formula; system; functional; remark; result
V_Ge near the SiO2/Si0.75Ge0.25(001) interface with Si0.75Ge0.25 coherently strained to Si; depth in Si0.75Ge0.25 = 2.1 Å relative to interface 1, first-shell neighbours 1×Ge, 3×Si; HSE06; "one site in one model; a metastable level; the defect moves or rebonds away from this site; includes a wider rearrangement of the stack; a lower state of another sort isn't counted; this method missed its lab check"; "0/-1 trap level above the Si0.75Ge0.25 valence band edge 0.82 eV; CTL (0/-1) depth below the Si0.75Ge0.25 CBM 0.10 eV; (0/-1) charge transition level above the a-SiO2 VBM 4.56 eV; depth of the (0/-1) defect level below the conduction band edge of amorphous SiO2 2.92 eV"
interstitial H atom close to the interface of HfO2/SiO2 with Si0.75Ge0.25(001) pseudomorphically strained to Si; in Si0.75Ge0.25, 0.4 Å from the lower Si0.75Ge0.25(001)/SiO2 interface (no. 4), bonded to 2 Si for q = +1 and 1 Si for q = -1; r²SCAN; "one site in one model; a metastable level in HSE06; the same calculation in HSE06 missed its lab check"; +1/0 trap level above the Si0.75Ge0.25 valence band edge 0.47 eV
a Ge vacancy near the interface of pseudomorphic Si0.75Ge0.25 on Si(001); 7.6 Å into the Si0.75Ge0.25 from interface 1, at a site bonded to 2 Ge + 2 Si; TASK; "one site in one model; the same calculation in HSE06 missed its lab check"; 0/-1 trap level above the Si0.75Ge0.25 valence band edge 0.34 eV